DFT results

H2O adsorbed on Ru(0001) already carrying 5.9 Cl adatoms per square nanometre, lateral cell area: 1.02 nm²; optB88-vdW//rev-vdW-DF2 (remark: the same calculation in rev-vdW-DF2 missed its lab check on clean surfaces); adsorption energy (negative if bound) -0.85 eV; change in adsorption energy from the clean surface (positive if weaker) -0.24 eV